Simulation summary

At the derived from a search for surface states (r²SCAN) level, orthorhombic copper zinc germanium sulfide shows a bulk bandgap retention at the surface with a semilocal functional of 100 %.
At the PBEsol level, the (30-32) surface of ZrIrSn in P-62m shows a surface energy of 1.60 J/m2.
At the r²SCAN level, AgZn2Al in R-3m shows a net magnetic moment μ of 0.00 μB per atom.
According to r²SCAN+rVV10, TlNiS in I41/a has a G of 19 GPa and a Young's modulus of 49 GPa.
According to r²SCAN, AgAlSeS in Cc has a cell volume per atom of 22.8 Å³/atom.
According to HSE06 with spin-orbit coupling, ZnTeO4 in P2/c has a HSE06 direct–fundamental gap difference including SOC of 0.32 eV and a HSE06 band gap reduction due to spin-orbit coupling of -0.01 eV.
At the r²SCAN+U level, SrFe2O(PO4)2 in Pnma shows a net magnetic moment μ of 0.00 μB per atom.
According to r²SCAN, Nb4SiC2 in P63/mmc has a density ρ of 7.16 g/cm^3, a decomposition energy (negative if stable) of 171 meV atom⁻¹, a cohesive energy (E_coh) of 7.06 eV atom⁻¹ and an electronic DOS g(EF) of 0.56 per eV per atom.